Computed values

Calculations on Ba2SrZn9 (space group R-3m) with r2SCAN yield a main component Vzz of the EFG tensor at Ba of -2.41 ×10²¹ V/m², an EFG asymmetry parameter η at the Ba site of 0.00, an abs(CQ) for Ba of 13.7 MHz, a highest ν_NQR(Ba) of 6.87 MHz, a main component Vzz of the EFG tensor at Sr of 8.61 ×10²¹ V/m² and an EFG asymmetry parameter η at the Sr site of 0.00.

With r2SCAN, we obtain for Mg2IrZn6 (space group P42/mnm) a main component Vzz of the EFG tensor at Mg of 0.81 ×10²¹ V/m², an EFG asymmetry parameter η at the Mg site of 0.81, an abs(CQ) for Mg of 3.90 MHz and a highest ν_NQR(Mg) of 1.07 MHz.